First-principles data

C18H13Br3N2O (space group P-1) | r2SCAN+rVV10 shifted to the HSE06 gap | energy at which direct absorption first reaches 1 per micrometre: 3.35 eV | computed absorption threshold measured from the band-gap energy: 0.07 eV | energy at which direct absorption first reaches 10 per micrometre: 3.38 eV | direct absorption coefficient at 589 nm: 0.00 per μm | limiting efficiency of a 0.5-micrometre-thick solar cell based on the direct absorption spectrum: 1.7 %
ScHo3O6 (space group R-3, rhombohedral) | r2SCAN shifted to the HSE06 gap (remark: 4f levels left out) | energy at which direct absorption first reaches 1 per micrometre: 6.15 eV | computed absorption threshold measured from the band-gap energy: 0.06 eV | energy at which direct absorption first reaches 10 per micrometre: 6.65 eV | direct absorption coefficient at 589 nm: 0.00 per μm | limiting efficiency of a 0.5-micrometre-thick solar cell based on the direct absorption spectrum: 0.0 %
BiSr3KO6 (space group R-3c, rhombohedral) | r2SCAN shifted to the HSE06 gap | energy at which direct absorption first reaches 1 per micrometre: 3.47 eV | computed absorption threshold measured from the band-gap energy: 0.25 eV | energy at which direct absorption first reaches 10 per micrometre: 3.95 eV | direct absorption coefficient at 589 nm: 0.00 per μm | limiting efficiency of a 0.5-micrometre-thick solar cell based on the direct absorption spectrum: 1.5 %
C3H8ClNO2 (space group P21/c, monoclinic) | r2SCAN+rVV10 shifted to the HSE06 gap | energy at which direct absorption first reaches 1 per micrometre: 6.13 eV | computed absorption threshold measured from the band-gap energy: 0.19 eV | energy at which direct absorption first reaches 10 per micrometre: 6.32 eV | direct absorption coefficient at 589 nm: 0.00 per μm | limiting efficiency of a 0.5-micrometre-thick solar cell based on the direct absorption spectrum: 0.0 %
SnFeLaCaO6 (space group Pc, monoclinic) | r2SCAN+U shifted to the HSE06 gap | energy at which direct absorption first reaches 1 per micrometre: 3.88 eV | computed absorption threshold measured from the band-gap energy: 0.08 eV | energy at which direct absorption first reaches 10 per micrometre: 4.51 eV | direct absorption coefficient at 589 nm: 0.00 per μm | limiting efficiency of a 0.5-micrometre-thick solar cell based on the direct absorption spectrum: 0.1 %
LiPb2InBr6 (space group R3) | r2SCAN+rVV10 shifted to the HSE06 gap | energy at which direct absorption first reaches 1 per micrometre: 3.15 eV | computed absorption threshold measured from the band-gap energy: 0.24 eV | energy at which direct absorption first reaches 10 per micrometre: 3.81 eV | direct absorption coefficient at 589 nm: 0.00 per μm | limiting efficiency of a 0.5-micrometre-thick solar cell based on the direct absorption spectrum: 2.8 %
MnTlRbCl4 (space group P21/m, monoclinic) | r2SCAN+U+rVV10 shifted to the HSE06 gap | energy at which direct absorption first reaches 1 per micrometre: 5.12 eV | computed absorption threshold measured from the band-gap energy: 0.05 eV | energy at which direct absorption first reaches 10 per micrometre: 5.31 eV | direct absorption coefficient at 589 nm: 0.00 per μm | limiting efficiency of a 0.5-micrometre-thick solar cell based on the direct absorption spectrum: 0.0 %
CsK2Sc(PO4)2 (space group P-3m1) | r2SCAN shifted to the HSE06 gap | energy at which direct absorption first reaches 1 per micrometre: 6.36 eV | computed absorption threshold measured from the band-gap energy: 0.21 eV | energy at which direct absorption first reaches 10 per micrometre: 6.68 eV | direct absorption coefficient at 589 nm: 0.00 per μm | limiting efficiency of a 0.5-micrometre-thick solar cell based on the direct absorption spectrum: 0.0 %
C4H10N4O2 (space group C2/c, monoclinic) | r2SCAN+rVV10 shifted to the HSE06 gap | energy at which direct absorption first reaches 1 per micrometre: 4.69 eV | computed absorption threshold measured from the band-gap energy: 0.01 eV | energy at which direct absorption first reaches 10 per micrometre: 5.54 eV | direct absorption coefficient at 589 nm: 0.00 per μm | limiting efficiency of a 0.5-micrometre-thick solar cell based on the direct absorption spectrum: 0.0 %
CeCrB2O6 (space group R-3, rhombohedral) | r2SCAN+U shifted to the HSE06 gap | energy at which direct absorption first reaches 1 per micrometre: 5.39 eV | computed absorption threshold measured from the band-gap energy: 1.75 eV | energy at which direct absorption first reaches 10 per micrometre: 5.67 eV | direct absorption coefficient at 589 nm: 0.00 per μm | limiting efficiency of a 0.5-micrometre-thick solar cell based on the direct absorption spectrum: 0.2 %
YTiF6 (space group Immm) | r2SCAN+U shifted to the HSE06 gap | energy at which direct absorption first reaches 1 per micrometre: 3.34 eV | computed absorption threshold measured from the band-gap energy: 0.25 eV | energy at which direct absorption first reaches 10 per micrometre: 6.16 eV | direct absorption coefficient at 589 nm: 0.00 per μm | limiting efficiency of a 0.5-micrometre-thick solar cell based on the direct absorption spectrum: 0.5 %
YGaS3 (space group Ama2) | r2SCAN+rVV10 shifted to the HSE06 gap | energy at which direct absorption first reaches 1 per micrometre: 3.07 eV | computed absorption threshold measured from the band-gap energy: 0.23 eV | energy at which direct absorption first reaches 10 per micrometre: 3.95 eV | direct absorption coefficient at 589 nm: 0.00 per μm | limiting efficiency of a 0.5-micrometre-thick solar cell based on the direct absorption spectrum: 4.0 %
C10H6Br2Cl4CuN2 (space group C2/c, monoclinic) | r2SCAN+rVV10 shifted to the HSE06 gap | energy at which direct absorption first reaches 1 per micrometre: 3.03 eV | computed absorption threshold measured from the band-gap energy: 0.01 eV | energy at which direct absorption first reaches 10 per micrometre: 4.23 eV | direct absorption coefficient at 589 nm: 0.00 per μm | limiting efficiency of a 0.5-micrometre-thick solar cell based on the direct absorption spectrum: 3.2 %
FeRaLiF6 (space group P312, trigonal) | r2SCAN+U shifted to the HSE06 gap | energy at which direct absorption first reaches 1 per micrometre: 5.44 eV | computed absorption threshold measured from the band-gap energy: 0.08 eV | energy at which direct absorption first reaches 10 per micrometre: 6.49 eV | direct absorption coefficient at 589 nm: 0.00 per μm | limiting efficiency of a 0.5-micrometre-thick solar cell based on the direct absorption spectrum: 0.0 %
KHCl2 (space group I4/mcm) | r2SCAN+rVV10 shifted to the HSE06 gap | energy at which direct absorption first reaches 1 per micrometre: 7.04 eV | computed absorption threshold measured from the band-gap energy: 0.03 eV | energy at which direct absorption first reaches 10 per micrometre: 7.84 eV | direct absorption coefficient at 589 nm: 0.00 per μm | limiting efficiency of a 0.5-micrometre-thick solar cell based on the direct absorption spectrum: 0.0 %
Li2CeMoF8 (space group P-1) | r2SCAN+U shifted to the HSE06 gap | energy at which direct absorption first reaches 1 per micrometre: 5.85 eV | computed absorption threshold measured from the band-gap energy: 1.40 eV | energy at which direct absorption first reaches 10 per micrometre: 9.71 eV | direct absorption coefficient at 589 nm: 0.00 per μm | limiting efficiency of a 0.5-micrometre-thick solar cell based on the direct absorption spectrum: 0.0 %
Rb3HClF (space group P21/m) | r2SCAN+rVV10 shifted to the HSE06 gap | energy at which direct absorption first reaches 1 per micrometre: 5.06 eV | computed absorption threshold measured from the band-gap energy: 0.53 eV | energy at which direct absorption first reaches 10 per micrometre: 5.21 eV | direct absorption coefficient at 589 nm: 0.00 per μm | limiting efficiency of a 0.5-micrometre-thick solar cell based on the direct absorption spectrum: 0.0 %
VTl2Cl5 (space group P4/mmm, tetragonal) | r2SCAN+U+rVV10 shifted to the HSE06 gap | energy at which direct absorption first reaches 1 per micrometre: 3.02 eV | computed absorption threshold measured from the band-gap energy: 0.16 eV | energy at which direct absorption first reaches 10 per micrometre: 3.86 eV | direct absorption coefficient at 589 nm: 0.00 per μm | limiting efficiency of a 0.5-micrometre-thick solar cell based on the direct absorption spectrum: 1.8 %
Cu4O9P2 (space group Pnma, orthorhombic) | r2SCAN shifted to the HSE06 gap | energy at which direct absorption first reaches 1 per micrometre: 3.64 eV | computed absorption threshold measured from the band-gap energy: 0.15 eV | energy at which direct absorption first reaches 10 per micrometre: 3.77 eV | direct absorption coefficient at 589 nm: 0.00 per μm | limiting efficiency of a 0.5-micrometre-thick solar cell based on the direct absorption spectrum: 0.7 %
Li3LaI6 (space group C2) | r2SCAN+rVV10 shifted to the HSE06 gap | energy at which direct absorption first reaches 1 per micrometre: 4.22 eV | computed absorption threshold measured from the band-gap energy: 0.17 eV | energy at which direct absorption first reaches 10 per micrometre: 4.37 eV | direct absorption coefficient at 589 nm: 0.00 per μm | limiting efficiency of a 0.5-micrometre-thick solar cell based on the direct absorption spectrum: 0.0 %
C4H20N4O6P2Zn (space group P21/c, monoclinic) | r2SCAN+rVV10 shifted to the HSE06 gap | energy at which direct absorption first reaches 1 per micrometre: 6.45 eV | computed absorption threshold measured from the band-gap energy: 0.66 eV | energy at which direct absorption first reaches 10 per micrometre: 7.55 eV | direct absorption coefficient at 589 nm: 0.00 per μm | limiting efficiency of a 0.5-micrometre-thick solar cell based on the direct absorption spectrum: 0.0 %
MoCrF6 (space group R-3, rhombohedral) | r2SCAN+U shifted to the HSE06 gap | energy at which direct absorption first reaches 1 per micrometre: 4.22 eV | computed absorption threshold measured from the band-gap energy: 1.02 eV | energy at which direct absorption first reaches 10 per micrometre: 4.61 eV | direct absorption coefficient at 589 nm: 0.00 per μm | limiting efficiency of a 0.5-micrometre-thick solar cell based on the direct absorption spectrum: 0.0 %
VNaK2OF5 (space group I4mm, tetragonal) | r2SCAN+U shifted to the HSE06 gap | energy at which direct absorption first reaches 1 per micrometre: 6.52 eV | computed absorption threshold measured from the band-gap energy: 2.34 eV | energy at which direct absorption first reaches 10 per micrometre: 6.56 eV | direct absorption coefficient at 589 nm: 0.00 per μm | limiting efficiency of a 0.5-micrometre-thick solar cell based on the direct absorption spectrum: 0.0 %
nickel chromite (space group Ima2, orthorhombic) | r2SCAN+U shifted to the HSE06 gap | energy at which direct absorption first reaches 1 per micrometre: 3.72 eV | computed absorption threshold measured from the band-gap energy: 0.04 eV | energy at which direct absorption first reaches 10 per micrometre: 4.19 eV | direct absorption coefficient at 589 nm: 0.00 per μm | limiting efficiency of a 0.5-micrometre-thick solar cell based on the direct absorption spectrum: 0.4 %